Computed values

NbHf$_3$Si$_8$ (space group C222) by DFT (PBE) -> density of states within about 0.4 eV of the Fermi level 0.255 states/eV per atom